First-principles data

amorphous InGaZnO4 of low density (4.75 g/cm³), In atom (neighbours O at 2.01, 2.05, 2.10, 2.14 and 2.49 Å; nearest metal Zn at 2.91 Å; 2.79 Å from the defect) at interstitial H (charge 0; as H on metal; nearest metals In at 2.3 Å, In at 2.5 Å, In at 2.6 Å, Ga at 2.7 Å and In at 2.8 Å) | LAK on r2SCAN geometries (remark: a learned potential made the glass; the structure isn't a minimum in HSE06; this form is never the stable one in HSE06) | s-projected atomic spin population (PAW sphere): -0.002 electrons | p-electron spin moment of the atom within its PAW sphere: -0.003 electrons | on-site d spin population (PAW sphere): -0.001 electrons